Q: What does r²SCAN give for TaBO₄ [I4₁/a]?
A: The density is 8.71 g/cm³, the energy above competing phases is 208 meV/atom and the cohesive energy is 6.97 eV/atom.
When TaBO4 (behierite, I41/amd) is measured, the density is 7.86 g/cm³.

Q: What does r²SCAN+rVV10 give for CsY₁₄Ni₇Si₇Cl₁₄ [P6̄]?
A: The density is 3.53 g/cm³, the energy above competing phases is -40 meV/atom, the cohesive energy is 5.14 eV/atom and the states at Fermi level is 0.39 per eV per atom.

Task: estimate the r²SCAN+rVV10 result for KSc₄Zr₄Nb₂C₉F₂ [R3m].
Answer: density 5.37 g/cm³, energy above competing phases 35 meV/atom, cohesive energy 7.00 eV/atom and states at Fermi level 0.13 per eV per atom

Task: estimate the GGA-PBEsol result for Y₅AlSi₆O₂₁ [C2].
Answer: density 4.02 g/cm³ and energy above competing phases 17 meV/atom

Q: What does r²SCAN give for Rh₃Sn₂Bi [P6/mmm]?
A: The density is 10.50 g/cm³, the energy above competing phases is 60 meV/atom, the cohesive energy is 4.52 eV/atom and the states at Fermi level is 0.42 per eV per atom.

Task: estimate the r²SCAN result for Zr2Be15Al2 [R-3m].
Answer: density 3.17 g/cm³, energy above competing phases 68 meV/atom, cohesive energy 4.18 eV/atom and states at Fermi level 0.23 per eV per atom

Task: estimate the vdW-DF-cx result for Ti₂CBi₂ [R3̄m].
Answer: density 8.93 g/cm³, energy above competing phases -20 meV/atom and states at Fermi level 0.51 per eV per atom

Q: What does r²SCAN give for NdZnPO [P4/nmm]?
A: The density is 6.07 g/cm³ and the energy above competing phases is 24 meV/atom.

Q: What does r²SCAN+rVV10 give for GeS [Ama2]?
A: The density is 4.02 g/cm³, the energy above competing phases is 43 meV/atom and the cohesive energy is 3.83 eV/atom.
When GeS (Pnma) is measured, the cohesive energy is 715 kJ/mol (heats of formation). When GeS (amorphous) is measured, the density is 3.31 g/cm³.

Task: estimate the r²SCAN result for Mo₂AuN [P3̄m1].
Answer: density 12.56 g/cm³, energy above competing phases 77 meV/atom, cohesive energy 5.05 eV/atom and states at Fermi level 0.64 per eV per atom

Q: What does r²SCAN give for CuMg₄V₃O₁₂ [I4̄2d]?
A: The density is 3.80 g/cm³, the energy above competing phases is 33 meV/atom and the cohesive energy is 5.55 eV/atom.

Q: What does r²SCAN+rVV10 give for CdIn₄As₄S [R3m]?
A: The density is 5.44 g/cm³, the energy above competing phases is 13 meV/atom and the cohesive energy is 3.16 eV/atom.